Computed values

Crystal; System; Theory; Remark; Result
amorphous oxide with a metal composition of In:Ga:Zn = 2:1:3; "Zn atom (bonded to 4 O; 3.89 Å from the defect) at an O vacancy (charge 0; the missing O was bonded to 1 In, 1 Ga and 2 Zn; nearest metals Zn at 1.6 Å, Zn at 1.6 Å, In at 2.0 Å, Ga at 2.3 Å and Zn at 3.3 Å)"; r²SCAN; "not checked against measurements; a learned potential made the glass; with the core hole its sign may differ"; "initial-state ΔBE(Zn 1s) vs. the Zn mean in the defect-free film -0.27 eV; initial-state Zn 1s core-level binding energy shift relative to the same atom in the defect-free structure 0.11 eV"
amorphous Ga-Zn oxide (Ga:Zn = 1:2); "Zn atom (neighbours O at 1.93, 1.96 and 2.03 Å; H at 1.60 Å; nearest metal Zn at 2.91 Å; 1.6 Å from the defect) at an O vacancy holding two H (charge 0; as two H on metals; the missing O was bonded to 4 Zn; nearest metals Zn at 1.6 Å, Zn at 1.8 Å, Zn at 2.3 Å, Zn at 2.6 Å and Zn at 3.4 Å)"; r²SCAN; "not checked against measurements; a learned potential made the glass; with the core hole its sign may differ"; "initial-state ΔBE(Zn 1s) vs. the Zn mean in the defect-free film 0.51 eV; initial-state Zn 1s core-level binding energy shift relative to the same atom in the defect-free structure 0.60 eV"
amorphous oxide with a metal composition of In:Ga:Zn = 1:3:6; "Zn atom (bonded to 4 O; 3.40 Å from the defect) at interstitial H (charge -1; as a hydroxyl; nearest metals Zn at 2.5 Å, Zn at 2.6 Å, In at 2.7 Å, In at 2.8 Å and In at 3.1 Å)"; r²SCAN; "not checked against measurements; a learned potential made the glass; metals trap two of the electrons, and in HSE06 such forms are almost never as stable as charge +1; without the cell's charged background, about 0.2 eV higher per unit of positive charge; with the core hole its sign may differ"; "initial-state ΔBE(Zn 1s) vs. the Zn mean in the defect-free film -0.19 eV; initial-state Zn 1s core-level binding energy shift relative to the same atom in the defect-free structure 0.07 eV"
amorphous oxide with a metal composition of In:Ga:Zn = 1:2:1; "Zn atom (neighbours O at 1.84, 1.87 and 1.96 Å; nearest metal Zn at 2.79 Å), defect-free, quenched sample 8"; r²SCAN; "not checked against measurements; a learned potential made the glass"; initial-state ΔBE(Zn 1s) vs. the Zn mean in the defect-free film 0.18 eV
non-crystalline In-Zn oxide of metal composition In:Zn = 2:1; "Zn atom (bonded to 4 O; 3.82 Å from the defect) at an O vacancy holding one H (charge +1; as H on metal; the missing O was bonded to 1 In and 2 Zn; nearest metals Zn at 1.9 Å, In at 1.9 Å, Zn at 2.4 Å, In at 3.4 Å and In at 3.5 Å)"; r²SCAN; "not checked against measurements; a learned potential made the glass; without the cell's charged background, about 0.2 eV higher per unit of positive charge; with the core hole its sign may differ"; "initial-state ΔBE(Zn 1s) vs. the Zn mean in the defect-free film 0.48 eV; initial-state Zn 1s core-level binding energy shift relative to the same atom in the defect-free structure -0.06 eV"
amorphous In-Zn oxide (In:Zn = 1:2); "Zn atom (bonded to 4 O; 3.83 Å from the defect) at an O vacancy holding two H (charge 0; as two H on metals; the missing O was bonded to 2 In and 2 Zn; nearest metals In at 2.1 Å, Zn at 2.2 Å, Zn at 2.4 Å, In at 2.8 Å and Zn at 3.0 Å)"; r²SCAN; "not checked against measurements; a learned potential made the glass; includes a lasting rearrangement of the glass; with the core hole its sign may differ"; "initial-state ΔBE(Zn 1s) vs. the Zn mean in the defect-free film 0.04 eV; initial-state Zn 1s core-level binding energy shift relative to the same atom in the defect-free structure 0.03 eV"
non-crystalline Ga-Zn oxide of metal composition Ga:Zn = 2:1; "Zn atom (bonded to 4 O; 2.83 Å from the defect) at an O vacancy with one H 2.0 Å away (charge -1; as H on metal; the missing O was bonded to 2 Ga and 2 Zn; the metals nearest to the vacant site are Ga at 1.5 Å, Zn at 1.6 Å, Ga at 2.0 Å, Zn at 2.7 Å and Zn at 2.8 Å)"; r²SCAN; "not checked against measurements; a learned potential made the glass; metals trap two of the electrons; without the cell's charged background, about 0.2 eV higher per unit of positive charge; with the core hole its sign may differ"; "initial-state ΔBE(Zn 1s) vs. the Zn mean in the defect-free film 0.07 eV; initial-state Zn 1s core-level binding energy shift relative to the same atom in the defect-free structure 0.11 eV"
non-crystalline Ga-Zn oxide of metal composition Ga:Zn = 1:1; "Zn atom (bonded to 3 O and 1 H; to 3 O without the defect; 1.70 Å from the defect) at an O vacancy with one H 2.8 Å away (charge -1; as H on metal; the missing O was bonded to 2 Ga and 1 Zn; the metals nearest to the vacant site are Ga at 1.5 Å, Zn at 1.9 Å, Ga at 2.1 Å, Zn at 3.3 Å and Ga at 3.4 Å)"; r²SCAN; "not checked against measurements; a learned potential made the glass; metals trap two of the electrons; without the cell's charged background, about 0.2 eV higher per unit of positive charge; with the core hole its sign may differ"; "initial-state ΔBE(Zn 1s) vs. the Zn mean in the defect-free film 0.44 eV; initial-state Zn 1s core-level binding energy shift relative to the same atom in the defect-free structure -0.27 eV"